{"formula": "In2AsSb", "sg": "P4/mmm", "xc": "DFT-PBE", "volume [Å³ per atom]": 26.8}
{"formula": "Mn4PdO5", "sg": "No. 10", "xc": "PBE+U", "net magnetic moment [μB per atom]": 0.00}
{"formula": "1T-PtSe2", "xc": "PBE+D3(BJ)", "remark": "without LO-TO splitting", "highest zone-center phonon frequency [cm⁻¹]": 217}
{"formula": "NiAl3", "sg": "No. 166", "case": "ε_biax = +1.5% in the (0001) plane, all other strains zero", "xc": "rev-vdW-DF2", "density of states within about 0.2 eV of the Fermi level [states/eV per atom]": 0.322}
{"formula": "defect chalcopyrite CdAl2Te4", "xc": "DFT-PBE", "calculated smallest direct gap [eV]": 1.623}
{"formula": "hexagonal GdCl3", "case": "uniaxial strain ε = -1% along [0001]", "xc": "DFT (LDA)", "calculated band gap [eV]": 2.00}
{"formula": "delta2-MoN", "case": "under uniaxial strain of -4.5% in the [1-100] direction, other dimensions fixed", "xc": "DFT-PBEsol", "density of states within about 0.2 eV of the Fermi level [states/eV per atom]": 0.477, "mean Fermi velocity [10⁵ m/s]": 6.871}
{"formula": "Sc2GaN3", "sg": "No. 164", "case": "(0001)-plane biaxial strain: +0.5%", "xc": "DFT-HSE06", "calculated band gap [eV]": 1.88}
{"formula": "Cs4SnS4", "sg": "No. 215", "xc": "PET-OMat-S (machine-learned potential)", "bulk modulus [GPa]": 11}
{"formula": "Al4P3Sb", "sg": "No. 38", "xc": "SevenNet-l3i5 (machine-learned potential)", "volume [Å³ per atom]": 22.9}
{"formula": "KLaSn2O6", "sg": "No. 38", "case": "ε_biax = +2% in the (010) plane, all other strains zero", "xc": "DFT-PBE", "remark": "doubtful", "energy relative to the unstrained cell [meV/atom]": 9.118}
{"formula": "V2WO8", "sg": "No. 8", "xc": "DFT-r2SCAN", "calculated gap between filled and empty bands at the mesh's k-points, which can be wider than the band gap (0 if under 0.1 eV) [eV]": 1.19}
{"formula": "Zn2SnGeO6", "sg": "No. 146", "case": "(0001)-plane biaxial strain: -1%", "xc": "DFT-PBE", "lattice constant a [Å]": 5.163, "lattice constant c [Å]": 14.20, "density [g/cm³]": 6.355, "mean distance to the nearest neighbour [Å]": 1.964, "shortest distance from Zn to its first shell of neighbours [Å]": 2.007, "longest distance from Zn to its first shell of neighbours [Å]": 2.272}
{"formula": "Sr4Sn3", "sg": "No. 220", "xc": "DFT-PBEsol", "remark": "doubtful: it includes the strain energy of another functional's geometry", "formation energy [eV per atom]": -0.49}
{"formula": "CsNaCl2", "sg": "No. 166", "case": "ε_biax = +3% in the (0001) plane, all other strains zero", "xc": "DFT-PBE", "energy relative to the unstrained cell [meV/atom]": 4.759, "mean in-plane stress, positive in tension [GPa]": 0.893}
{"formula": "Ba2AlTaO6", "sg": "Fm-3m", "xc": "GW (G₀W₀@PBEsol)", "calculated band gap [eV]": 5.29}